{"compound": "Sc3AlGaN5", "space_group": "Imm2", "method": "PBE", "mass density [g/cm3]": 4.737, "mean NN distance [Å]": 2.146, "lattice constant a [Å]": 3.091, "cell parameter along the b axis [Å]": 4.459, "c [Å]": 15.34, "average distance d_avg from Al to the 6 nearest atoms [Å]": 2.136}
{"compound": "NiSi₃P₄", "space_group": "Fmm2, No. 42", "system": "neutral P_Ni defect, 32-atom simulation cell, +0.75% equibiaxial strain parallel to (110)", "method": "PBEsol", "average nearest-neighbor outward relaxation at the defect site [Å]": 0.191, "displacement d_max of the most displaced host atom [Å]": 0.955}
{"compound": "ordered CdS₀.₆Te₀.₄", "space_group": "I4̄m2, No. 119", "method": "PBE+D4", "remark": "doubtful: it includes the strain energy of another functional's geometry", "formation enthalpy [eV/atom]": -0.5}
{"compound": "ZrO₂", "space_group": "Pca2₁, No. 29", "system": "(100) slab, 5.3 Å thick film", "method": "PBE", "electron affinity [eV]": 3.4, "measured": "ZrO2 (phase not stated): electron affinity 2.07 eV"}
{"compound": "Cd₂ZnTe₃", "space_group": "I4̄m2, No. 119", "system": "(100) slab, 9.1 Å thick film", "method": "PBE", "electron affinity [eV]": 3.8}
{"compound": "A15 Cr₃Si", "system": "Al_Si defect, 1 in every 8 substituted", "method": "TPSS", "N(E) within ~0.4 eV of E_F [states/eV per atom]": 0.703}
{"compound": "Sr2GaSbO6", "space_group": "I4/m", "system": "(100) surface, 5.5 Å film", "method": "r²SCAN+D3(BJ)", "remark": "doubtful: it includes the strain energy of another functional's geometry", "E_surf [J/m^2]": 1.4}
{"compound": "PtPdGeSi", "space_group": "P21/m", "system": "(010) surface, 7.2 Å film", "method": "PBEsol", "N(E) within ~0.2 eV of E_F [states/eV per atom]": 0.357}
{"compound": "CoAgAl₂", "space_group": "P4/mmm, No. 123", "system": "Cu_Ag defect, (001) biaxial strain ε_∥ = -3% (ordered-cell indexing), 1 of 8 sublattice sites", "method": "PET-OMat-S (machine-learned potential)", "ΔE_sub [eV]": -0.2}
{"compound": "InVC₂", "space_group": "P6₃mc, No. 186", "method": "PBEsol", "static k value": 28}
{"compound": "ZrTaN2", "space_group": "P-3m1", "system": "(10-10) surface, 10.4 Å film", "method": "optB88-vdW", "workfunction [eV]": 4.3}
{"compound": "Ga2Al2N2AsP", "space_group": "P2", "system": "C substituting for P, 1 in 4", "method": "PET-OMAD-S (machine-learned potential)", "ΔE_sub [eV]": 1.5}
{"compound": "Ti₆CN₅", "space_group": "C2/m, No. 12", "system": "(010) slab, 13.6 Å thick film", "method": "PET-OMat-S (machine-learned potential)", "E_surf [J/m^2]": 2.6}
{"compound": "Zn2GeSiN4", "space_group": "Pc", "method": "PW91", "cell volume per atom [Å³/atom]": 11}
{"compound": "AlGa3P4", "space_group": "P-43m", "method": "GFN1-xTB (tight binding)", "cell volume per atom [Å³/atom]": 22}
{"compound": "FeCo₆Pt₇", "space_group": "P4/mmm, No. 123", "system": "Pb_Pt defect (site 3 of 4), with 14.3% lead", "method": "PBE", "N(E) within ~0.4 eV of E_F [states/eV per atom]": 1.222, "spin polarisation near the Fermi level [%]": -65.21, "total spin moment m_s of the cell [μ_B]": 16.83, "largest atomic spin magnetic moment [μ_B]": 3.053}
{"compound": "Zr₃WRu₂Si₃", "space_group": "Amm2, No. 38", "system": "(010) slab, 17.7 Å thick film", "method": "PBEsol", "N(E) within ~0.2 eV of E_F [states/eV per atom]": 0.525}
{"compound": "Ge2N2O", "space_group": "Cmc21", "system": "(010) surface, 5.8 Å film", "method": "MACE-MPA-0+D3(BJ) (machine-learned potential)", "E_surf [J/m^2]": 1.6}
{"compound": "TiMoSeTe₃", "space_group": "P3m1, No. 156", "method": "rev-vdW-DF2", "lattice constant a [Å]": 3.547, "c [Å]": 13.75}
{"compound": "Rb₂SnF₆", "space_group": "P3̄m1, No. 164", "system": "(101̄0) slab, 10.7 Å thick film", "method": "PBE", "electron affinity [eV]": 2.0}
{"compound": "SnPtSe₃S", "system": "2D form", "method": "WC", "remark": "doubtful", "IP [eV]": 5.5}
{"compound": "ordered AuBr₀.₂₅Cl₀.₇₅", "space_group": "Imm2, No. 44", "method": "PBE+D3(BJ)", "harmonic average of the effective mass of holes over crystal directions [m0]": 0.390, "Voigt–Reuss–Hill shear modulus [GPa]": 3.35, "Hill Young's modulus E_H [GPa]": 9.50, "maximum phonon frequency at Γ (simulation cell) [cm^-1]": 319.1, "ΔE_mix vs. I41/amd AuCl and I41/amd AuBr [meV/atom]": -0.233, "Poisson's ratio from the Hill-averaged bulk and shear moduli": 0.419}
{"compound": "ScCu₂AlO₄", "space_group": "P3̄m1, No. 164", "system": "(112̄0) slab, 7.5 Å thick film", "method": "HSEsol", "IP [eV]": 5.0}
{"compound": "SnGe₂SeTe₂", "space_group": "P3m1, No. 156", "system": "As_Se defect, 1 in every 4 substituted", "method": "MACE-MPA-0 (machine-learned potential)", "remark": "doubtful: it includes the strain energy of another functional's geometry", "ΔE_sub [eV]": 0.8}
{"compound": "LiF", "method": "HSE06+D3(BJ)", "computed lowest direct bandgap [eV]": 12.34, "measured": "band gap 14.0 eV (rock-salt, approximate)"}
{"compound": "AlBNP", "space_group": "R3m", "method": "PBE+D3(BJ)", "lattice constant a [Å]": 3.152, "c [Å]": 15.85}
{"compound": "MoWPt4NiSi5", "space_group": "Pm", "method": "PBEsol", "cell volume per atom [Å³/atom]": 14}
{"compound": "GeSi₁₃", "space_group": "R3m, No. 160", "method": "MACE-MPA-0 (machine-learned potential)", "formation enthalpy [eV/atom]": 0.0}
{"compound": "Sc₄AlGaN₆", "space_group": "C2/m, No. 12", "system": "(010) slab, 9.2 Å thick film", "method": "vdW-DF-cx", "remark": "doubtful: it includes the strain energy of another functional's geometry", "E_surf [J/m^2]": 3.0}
{"compound": "alpha-cristobalite SiO₂", "system": "(001) slab, 5.2 Å thick film", "method": "SevenNet-l3i5 (machine-learned potential)", "E_surf [J/m^2]": 1.9, "measured": "SiO2 (phase not stated): mean surface energy 0.2577 J/m² (powder, filler surface in air, sum of dispersion and polar components, gravimetric wetting measurement)"}
{"compound": "TiGe₂O₆", "space_group": "C2, No. 5", "method": "PBE", "lattice constant a [Å]": 9.670, "cell parameter along the b axis [Å]": 5.104, "c [Å]": 5.875, "mass density [g/cm3]": 3.313, "mean NN distance [Å]": 1.767, "lattice parameter β (conventional cell) [degrees]": 91.56}
{"compound": "columbite TiO₂", "system": "(100) slab, 9.2 Å thick film", "method": "PBE", "IP [eV]": 7.8, "measured": "TiO2 (phase not stated): ionisation energy 7.3 eV"}